lanthanum(III) molybdate (C2/c, no. 15)
functional: hybrid DFT (HSE06)
E_form: -2.56 eV atom⁻¹
lab value: formation enthalpy -4324 kJ/mol (monoclinic)

(010) LiMnVO4 surface (Cmcm, no. 63)
functional: r²SCAN+U
H2O adsorption energy (ΔE_ads) at a cationic metal or metalloid center: -1.06 eV
NH3 adsorption energy (ΔE_ads) at a cationic metal or metalloid center: -1.07 eV
H2O adsorption energy minus NH3 adsorption energy on a metal/metalloid cation: 0.01 eV

Zr5Te8 (R-3m, no. 166)
functional: r²SCAN+rVV10
net spin moment: 0.00 μB/atom

ZrTiSe4 (P2/m)
functional: r²SCAN+rVV10
density ρ: 5.27 g/cm^3
energy relative to competing phases: 20 meV per atom
cohesive energy: 5.02 eV atom⁻¹
electronic density of states at the Fermi level N(E_F): 0.02 per eV per atom

BiGaS3 (Ama2), (010) surface
functional: r²SCAN+rVV10
electron affinity χ from a semilocal functional: 4.50 eV
semilocal IP: 6.47 eV

NbAsO4 (Pnna, no. 52)
functional: HSE06 with spin-orbit coupling where it matters, over all directions
m_e*: 1.27 m₀

TmCoGe (Pnma, no. 62)
functional: DFT (PBEsol)
E_form: -0.75 eV atom⁻¹

half-Heusler LuPtSb
functional: DFT (r2SCAN)
incompressibility: 115 GPa

InSbBr6 (C2, no. 5)
functional: r²SCAN+rVV10
incompressibility: 14 GPa

Ba2Y2O5 (C2/m, no. 12), carriers: electrons
functional: HSE06 with spin-orbit coupling where it matters, at 300 K
HSE06 electron DOS mass: 1.13 m₀

(100) Mn7GeN2 surface (P4/mmm, no. 123)
functional: DFT (r2SCAN)
r2SCAN molecular adsorption energy of H2: -0.09 eV

K2PtAs2Se6 (P-3)
functional: hybrid DFT (HSE06)
theoretical min. direct gap: 1.72 eV

ordered Ga0.875Al0.125Bi (F-43m, no. 216)
functional: DFT (PBEsol)
net spin moment: 0.00 μB/atom

YAu (Cmcm), (111) surface
functional: r²SCAN+rVV10
work function: 3.48 eV

Ba15AgSn8Te24 (P1, no. 1)
functional: HSEsol
E_form: -1.30 eV atom⁻¹

(310) Zr3Be2B4 surface (C2/m, no. 12)
functional: the study of adsorption in BEEF-vdW (on RPBE's structures)
BEEF-vdW ensemble uncertainty in the H adsorption energy: 0.10 eV
BEEF-vdW ensemble spread in ΔE_ads(OH): 0.28 eV
BEEF-vdW ensemble uncertainty in the adsorption energy difference between H and OH: 0.20 eV